Calculated properties

the reaction SiH2I2* → SiH2I* + I* on Si-terminated C54-TiSi2(111) precovered with 3.7 N(CH3)2 per nm², 1.36 nm² cell; harmonic transition-state theory on r2SCAN+rVV10//rev-vdW-DF2 (remark: the same calculation in rev-vdW-DF2 missed its lab check on clean surfaces' barriers; the layer rearranges into a higher form than its reference, and a lower one may exist; any barrier to entering the layer is left out); log10 of the reactive sticking probability at 300 °C, assuming no blocking by the layer -7.1
bare Rh(111) surface, ordered monolayer of the alkyne C12H5F17 (R-C≡CH → RCC* + ½ H2, R = 1H,1H,2H,2H-perfluorodecyl), areal density 2.3 nm⁻², 1-molecule supercell; rev-vdW-DF2; number of gauche defects in the tails 0 per cell; average number of bonds to the surface 6 per molecule; average C–Rh bond length (molecule–surface) 2.18 angstrom
formation of cyclo[C(CH2CH3)(Si)CHCHCHCH]* and I* from cyclo[C(CH2CH3)(SiI)CHCHCHCH]* on the CoSi2(110) facet with Co/Si termination; harmonic transition-state theory on RPBE//rev-vdW-DF2; log10 of the forward rate constant in s⁻¹ at 200 °C 9.0; log10 of the forward rate constant in s⁻¹ at 300 °C 9.8; log10 of the forward rate constant in s⁻¹ at 400 °C 10.3; base-10 logarithm of the per-site reverse rate constant in s⁻¹ at 300 °C and unit coverages 3.8
OsAl in Pm-3m, K migration by the vacancy mechanism, on Al's site, paired with a vacancy of Al; RPBE on r2SCAN geometries (remark: not checked against measurements; activation energies built on it missed their lab check); 3D migration barrier 3.82 eV; energy of the highest solute–vacancy exchange transition state above the lowest-energy solute–vacancy pair 3.82 eV
Bi_6 on clean β-Mo2N(001), lowest-energy structure found, unreacted with the surface; RPBE (remark: the same calculation in r2SCAN+rVV10 missed its lab check; a larger cell may hold a lower, longer shape); E_b = [n E_adatom/slab − E_cluster/slab − (n − 1) E_slab]/n -0.36 eV; ΔE for detaching one adatom to infinite separation on the surface -0.23 eV; per-atom atomisation energy of the adsorbed cluster into gas-phase atoms, leaving the clean slab 3.03 eV; binding energy relative to separate adsorbed clusters of 3 and 3 atoms (positive if bound) 0.31 eV
reaction H2* → 2 H* on Al-terminated γ-TiAl(110) precovered with 7.3 I per nm², 1.37 nm² of surface per periodic cell; harmonic transition-state theory on optB88-vdW//rev-vdW-DF2 (remark: the same calculation in rev-vdW-DF2 missed its lab check on clean surfaces' barriers; the surface itself rearranges; counts from the reactant's rearranged layer; the search may have missed a lower arrangement of the layer; may include a further rebuilding of the surface; the saddle is mainly another motion than the bond's breaking); log10 of the reactive sticking probability at 300 °C, assuming no blocking by the layer -9.0
Zn at the Mo(110)/bilayer graphene coincidence interface, substituting for Mo 1.1 Å from the interface plane, one solute atom per 1.12 nm², matched at 16:22 surface cells, rotated by 6.2°, graphene strained by -0.1% and -2.6%; r2SCAN+rVV10 (remark: not checked against measurements; an idealized interface, with no sites tried inside the graphene); energy of the segregated solute minus that of the solute on a substitutional site in bulk Mo -0.81 eV
In-substituted Pbca ZrO2 (antipolar orthorhombic), In/(all cations) = 6.25%, compensating O vacancy site fraction = 1.56%, epitaxial constraint: polar phase (111), biaxial strain +2%, orientation of lowest energy for this phase, 1 SQS, Zr30In2O63; HSE06 on r2SCAN+rVV10 geometries (remark: not checked against measurements); calculated band gap (counting any defect levels) 5.00 eV
(101) surface of α-cristobalite SiO2 with 4.9 Q³ silanols/nm², band of the Si-O stretch of OH bonded to Si (mixed with the motion of the slab's own bonds; bend of OH bonded to Si; 5 modes per cell) at the reacting site before the step Ta-O-H* + HfCl4 → Ta-O-HfCl3* + HCl (earlier: TaCl5 binds at O-H and loses Cl as HCl, then H2O replaces the grafted group's Cl with OH, releasing HCl (four times)), cell covering 1.6 square nanometres; DFT-PBEsol (remark: not checked against measurements; rough, from few k-points); infrared band strength per cell, summed over the two in-plane axes 280 km/mol
In_5 adsorbed on the (2×1) O/W(110) surface with 0.50 ML O in triply coordinated sites, lowest-energy structure found, unreacted with the surface; DFT-PBEsol (remark: the same calculation in r2SCAN+rVV10 missed its lab check; a larger cell may hold a lower, longer shape; the flat form isn't level); E_b = [n E_adatom/slab − E_cluster/slab − (n − 1) E_slab]/n 0.01 eV; per-atom atomisation energy of the adsorbed cluster into gas-phase atoms, leaving the clean slab 2.74 eV; binding energy relative to separate adsorbed clusters of 3 and 2 atoms (positive if bound) -0.36 eV
gaseous GeCl3(StBu), name: (tert-butanethiolato)trichlorogermane; binary-encounter-Bethe (BEB) theory on G0W0 levels//ωB97X-D3(BJ) (remark: this method missed its lab check); maximum total electron-impact ionization cross section 28.3 Å²
Na/Y co-doped rocksalt ZnO with 8.33% Na and 8.33% Y on the cation sites, 0 GPa, Zn40Na4Y4O48 quasirandom supercell, single configuration; HSE06 on r2SCAN+rVV10 geometries (remark: this method missed its lab check); calculated band gap (counting any defect levels) 3.10 eV
amorphous-state GaF3, reaction Ga(HCOO)3* → Ga vacancy + Ga(HCOO)3(g) at a top Ga atom (originally bonded to 5 F), simulation cell with a 1.39 nm² cross-section parallel to the surface; RPBE//r2SCAN+rVV10 (remark: not checked against measurements; one site of one small amorphous model); energy to desorb the etch product 0.82 eV
aqueous-phase scission of the silicon–oxygen bond in Si(OH)2F-OSiH3 (a molecular model for SiO2) by H3PO4, 4 additional explicit H₂O, etchant at 1 mol L⁻¹, associative reaction path; LC-ωPBE-D3(BJ)/SMD//B3LYP-D4 (remark: this method missed its lab check); Gibbs free energy of the reactant complex relative to the separated reactants at 25 °C 15.1 kJ/mol; Gibbs energy of activation Δ‡G for TS1 measured from the isolated reactants (formation of the Si-O bond, 25 °C) 35.2 kJ/mol; Gibbs free energy of the intermediate (adduct) relative to the separated reactants at 25 °C 19.5 kJ/mol; ΔG_TS2 (Si-O breaking + H transfer, T = 25 °C, relative to the free reactants) 61.5 kJ/mol; relative Gibbs energy of the post-reaction complex (25 °C, separated reactants as zero) 34.8 kJ/mol
sapphire (Al2O3), (Ca(Al) + Hf(Al)) complex, charge 0, atom: O with 2 Al at 1.84 to 1.86 Å, 1 Hf at 2.06 Å and 1 Ca at 2.36 Å, 2.1 Å from the defect; HSE06 ΔSCF on r2SCAN geometries (remark: such values missed their lab check); O 1s binding energy shift with respect to the pristine bulk -0.35 eV
adsorbed Si2Cl6 on Si-terminated NiSi2(111) carrying 7.8 pre-adsorbed Cl per nm², 1.15 nm² of surface per periodic cell; optB88-vdW//rev-vdW-DF2 (remark: the same calculation in rev-vdW-DF2 missed its lab check on clean surfaces); E_ads (negative if bound) -0.54 eV; adsorption energy penalty vs. the clean surface (positive = weaker binding) 0.12 eV
carbon on the nitrogen site near the Al2O3/GaN(0001) interface, at a depth of 1.5 Å in GaN, measured from interface 1 between its Ga face (0001) and Al2O3; DFT-r2SCAN (remark: one site in one model; includes a wider rearrangement of the stack; its depth differs with its charge; the same calculation in HSE06 missed its lab check); ε(+3/0) − E_VBM, GaN 0.11 eV; ε(+3/-1) − E_VBM, GaN 0.18 eV
the gas-phase ligand exchange WBr5 + TiCl4 → WBr4Cl + TiBrCl3; ωB97M-V//ωB97X-D3(BJ); Eckart transmission coefficient for the highest-energy transition state at 100 °C 1; Eckart transmission coefficient for the highest-energy transition state at 200 °C 1; Eckart transmission coefficient for the highest-energy transition state at 300 °C 1; Eckart transmission coefficient for the highest-energy transition state at 400 °C 1
SiH2Cl2* → SiH2Cl* + Cl* on W-precovered, Si-terminated tetragonal WSi2(112) (18.5 W/nm²), 1.24 nm² of surface per periodic cell; optB88-vdW//rev-vdW-DF2 (remark: the same calculation in rev-vdW-DF2 missed its lab check on clean surfaces' barriers; the layer is metastable; only an estimate, as no saddle converged; it binds differently on the clean surface; further bonds break past the saddle); change in transition-state energy from the clean surface, with both energies relative to the gas -3.71 eV
Hf1 O4 Zr1 in Pc, Ta(Hf) defect, polar orthorhombic phase, Hf and Zr in alternate (001) planes, charge -1, spin 1, about C1 symmetry, nucleus: O with 2 Zr at 2.03 to 2.17 Å and 1 Hf at 2.10 Å, 3.57 Å from the atom with the most spin; DFT-HSE06; p-orbital spin population in the atom's PAW sphere 0.008 electrons
rutile GeO2 in P42/mnm, Al on Ge's site next to Al on Ge's site, charge 0, spin 1, about Cs symmetry, nucleus: O with 1 Ge at 1.97 Å and 2 Al at 1.98 to 2.02 Å, with the most spin; DD-PBE0 on HSE06 geometries; ¹⁷O A_iso -27.0 MHz; ¹⁷O anisotropic hfi parameter (A∥ − a)/2 -64.1 MHz; electric quadrupole interaction constant eQV_zz/h of O-17 -12.7 MHz; atomic spin population (Voronoi partitioning) 0.843 electrons
Zn2SnO4 (P4122) with Ta on 12.5% of the Sn sites (1.5×10²¹ cm⁻³), periodic array of neutral dopants, at the undoped r2SCAN lattice, no spin-orbit coupling; DFT-r2SCAN (remark: the same calculation in HSE06 missed its lab check); Fermi level position with respect to the valence band edge (E_F − E_v) 3.446 eV; blue shift of the absorption edge 1.435 eV; electron optical effective mass 0.517 mₑ; bare plasma frequency ω_p 2.03 eV
monoclinic ZrO2 in P21/c, (N(O) + Ti(Zr)) complex, charge +2, spin 1/2, on the O site with 3 Zr at a mean 2.09 Å, about C1 symmetry, nucleus: Zr with 7 O at 2.07 to 2.28 Å, 3.12 Å from the atom with the most spin; PBEsol on HSE06 geometries (remark: hardly checked against measurements for such a metal; the isotropic part lacks core polarization); axial hyperfine parameter b of ⁹¹Zr (defined by A∥ = a + 2b) -2.40 MHz
CH3 adsorbed on Si-terminated tetragonal MoSi2(112) precovered with 3.6 (Cp) per nm², 1.65 nm² cell; r2SCAN+rVV10//rev-vdW-DF2 (remark: the same calculation in rev-vdW-DF2 missed its lab check on clean surfaces; the search may have missed a lower arrangement of the layer); E_ads (negative if bound) -2.22 eV
interstitial O in a non-crystalline In-Ga-Zn mixed oxide (In:Ga:Zn = 2:3:1 by moles of metal); DFT-HSE06 (remark: a learned potential made the glass; not checked against measurements; it may sooner change its charge at some sites; a lower hop is often missed); standard deviation over sites of the lowest single-hop barrier (charge -2, the spare oxide ion moves on) 0.29 eV
the aqueous reaction SiF3(CH2SiH3) + H3PO4 → SiH3(CH3) + SiF3(OP(O)(OH)2), undissociated molecules at 1 mol/L in pure water, no explicit solvent; r2SCAN-D4/SMD//B3LYP-D4 (remark: checked against only a few measurements); ΔG at 25 °C -61.7 kJ/mol
ZrCp(NMe2)3 adsorbed on a free monolayer of MoS2, with one top S in 16 missing, coverage 0.72 per nm², intact; r2SCAN+rVV10 (remark: the gap nearly closes, so it's sensitive to the cell and method); E_def,surf 0.00 eV; adsorbate deformation energy 0.05 eV; interaction energy between the deformed adsorbate and the deformed surface -0.91 eV; nonlocal vdW term of the adsorption energy -0.69 eV
amorphous indium gallium zinc oxide with an atomic ratio of In:Ga:Zn = 10:1:1, O atom (bonded to 3 In and 1 Ga; to 2 In and 1 Ga without the defect; 2.43 Å from the defect) at interstitial H (charge -1; as H on metal; nearest metals Zn at 1.9 Å, Ga at 2.0 Å, In at 2.1 Å, In at 3.1 Å and In at 3.1 Å); LAK on r2SCAN geometries (remark: such values missed their lab check; a learned potential made the glass; usually not the lowest form at this charge); NQCC C_Q for ¹⁷O 1.97 MHz
gas-phase abstraction MoHCp(CO)3 + Cl → MoCp(CO)3 + HCl; transition-state theory with Eckart tunneling on r2SCAN-D4//ωB97X-D3(BJ) (remark: not checked against measurements; in ωB97M-V at 300 °C it's limited by collisions, so only an upper bound; overstated, as the saddle lies below the reactants); log10 of the bimolecular rate constant in cm³/(molecule·s) at 100 °C (high-pressure limit) -9.4; log10 of the bimolecular rate constant in cm³/(molecule·s) at 200 °C (high-pressure limit) -9.4; log10 of the bimolecular rate constant in cm³/(molecule·s) at 300 °C (high-pressure limit) -9.3; log10 of the bimolecular rate constant in cm³/(molecule·s) at 400 °C (high-pressure limit) -9.3
Al0.25Ga0.75N with Si3N4 films on its polar faces, Si dangling bond (backed by three N) (charge +1; 4.9 Å into the amorphous Si3N4 from the interface at the N face (000-1) of Al0.25Ga0.75N; nearest its centre are Si at 0.0 Å, N at 1.6 Å and N at 1.6 Å) in a stack; PBEsol on HSE06 geometries (remark: atoms' shifts narrowly missed their lab check; one small model of the interface); defect-induced initial-state Si 2p core-level shift for one atom 3.2 Å from the defect center 0.56 eV; defect-induced initial-state N 1s core-level shift for one atom 3.2 Å from the defect center 0.43 eV; defect-induced N 1s XPS binding energy shift in the initial-state approximation for the one atom of the lower-valued of 2 types located 3.6 Å from the center of the defect 0.40 eV; initial-state N 1s core-electron binding energy shift (ΔCEBE) induced by the defect on one atom lying 3.6 Å from its centre, the higher in value of 2 classes at that radius 0.53 eV
amorphous Ga-Zn oxide (Ga:Zn = 1:1), O atom (bonded to 1 Ga and 3 Zn; 2.75 Å from the defect) at an O vacancy with one H 2.2 Å away (charge -1; as H on metal; the missing O was bonded to 1 Ga and 3 Zn; the metals nearest to the vacant site are Ga at 1.5 Å, Zn at 1.7 Å, Zn at 1.8 Å, Zn at 2.0 Å and Ga at 3.3 Å); DFT-r2SCAN (remark: such values missed their lab check; a learned potential made the glass; metals trap two of the electrons); NQCC C_Q for ¹⁷O 2.16 MHz; asymmetry parameter of the nuclear quadrupole interaction 0.55
OH-covered bixbyite-type Y2O3(111) with 3.1 nm⁻² bridge-bonded OH, after one-for-one Br-for-OH exchange of 2.1 OH nm⁻², removal of one surface atom as YBr3(g), simulation cell with a 1.94 nm² cross-section parallel to the surface; r2SCAN+rVV10 (remark: not checked against measurements; an upper bound); E_rem, lowest value among the sites found, any ligands sourced from the surface 12.19 eV